First-principles data

## gas-phase dissociative ionization e⁻ + GaMe2(nBu) → GaMe(nBu) + CH3⁺ + 2 e⁻
B2GP-PLYP-D3(BJ)//ωB97X-D3(BJ) results
remark: not checked against measurements
reaction threshold energy from thermochemistry at 0 K: 12.95 eV

## ion-pair production in the gas phase (e + IrBr(CO) → CO⁺ + IrBr⁻ + e)
PBE0-D3(BJ)//ωB97X-D3(BJ) results
remark: not checked against measurements; a ground state's spin is unsure
reaction threshold energy from thermochemistry at 0 K: 14.84 eV

## gas-phase dissociative electron attachment e⁻ + InMe(hfac) → InMe⁻ + hfac, hfac: hexafluoroacetylacetonato
ωB97M-V//ωB97X-D3(BJ) results
remark: not checked against measurements
reaction threshold energy from thermochemistry at 0 K: 2.60 eV

## the gas-phase ion-pair formation e⁻ + ZrCp(OH) → Zr(OH)⁺ + Cp⁻ + e⁻
PBE0-D3(BJ)//ωB97X-D3(BJ) results
remark: not checked against measurements
reaction threshold energy from thermochemistry at 0 K: 8.99 eV

## gas-phase DEA pathway from Ni(PF3)2 to the fragment anion PF3⁻ and its neutral counterpart Ni(PF3)
ωB97M-V//ωB97X-D3(BJ) results
remark: not checked against measurements
reaction threshold energy from thermochemistry at 0 K: 1.89 eV

## gas-phase dissociative electron attachment e⁻ + InCl2(NEtMe) → InCl(NEtMe) + Cl⁻
B2GP-PLYP-D3(BJ)//ωB97X-D3(BJ) results
remark: not checked against measurements
reaction threshold energy from thermochemistry at 0 K: 0.12 eV

## the gas-phase dissociative ionization e⁻ + Ti(iPr)Cl3 → Ti(iPr)Cl2⁺ + Cl + 2 e⁻
B2GP-PLYP-D3(BJ)//ωB97X-D3(BJ) results
remark: not checked against measurements
reaction threshold energy from thermochemistry at 0 K: 11.72 eV

## the gas-phase dissociative electron attachment e⁻ + CF3COOH → CF3CO2⁻ + H, parent molecule: trifluoroacetic acid
PBE0-D3(BJ)//ωB97X-D3(BJ) results
remark: not checked against measurements
reaction threshold energy from thermochemistry at 0 K: 0.37 eV

## SiHBr⁻ formation by electron attachment to gas-phase SiHBrI with loss of a neutral iodine atom
CCSD(T)//ωB97X-D3(BJ) results
remark: not checked against measurements
reaction threshold energy from thermochemistry at 0 K: 0.51 eV

## gas-phase dissociative electron attachment e⁻ + WF5(SMe) → WF5⁻ + SMe
PBE0-D3(BJ)//ωB97X-D3(BJ) results
remark: not checked against measurements
reaction threshold energy from thermochemistry at 0 K: 0.09 eV

## gas-phase ion-pair formation e⁻ + AlCl(OEt) → AlCl⁻ + OEt⁺ (rearranged) + e⁻
CCSD(T)//ωB97X-D3(BJ) results
remark: not checked against measurements
reaction threshold energy from thermochemistry at 0 K: 9.01 eV

## e + NbCl5(AsH3) → AsH3 + NbCl5+ + 2e (dissociative ionization, gas phase)
B2GP-PLYP-D3(BJ)//ωB97X-D3(BJ) results
remark: not checked against measurements
reaction threshold energy from thermochemistry at 0 K: 10.74 eV

## e + RhF(NH2) → NH2 + RhF+ + 2e (dissociative ionization, gas phase)
B2GP-PLYP-D3(BJ)//ωB97X-D3(BJ) results
remark: not checked against measurements; a ground state's spin is unsure
reaction threshold energy from thermochemistry at 0 K: 11.93 eV

## dissociative electron ionisation of an isolated RhBr(CO)2 molecule into Rh(CO)2⁺, atomic bromine and 2 outgoing electrons
CCSD(T)//ωB97X-D3(BJ) results
remark: not checked against measurements; a ground state's spin is unsure
reaction threshold energy from thermochemistry at 0 K: 11.03 eV

## gas-phase dissociative electron attachment e⁻ + SnCl2(NMe3) → SnCl2⁻ + NMe3
r²SCAN-D4//ωB97X-D3(BJ) results
remark: not checked against measurements
reaction threshold energy from thermochemistry at 0 K: -0.50 eV

## the gas-phase ion-pair formation e⁻ + C2F5Br → CF3CFBr⁺ + F⁻ + e⁻, parent molecule: bromopentafluoroethane
r²SCAN-D4//ωB97X-D3(BJ) results
remark: not checked against measurements
reaction threshold energy from thermochemistry at 0 K: 10.36 eV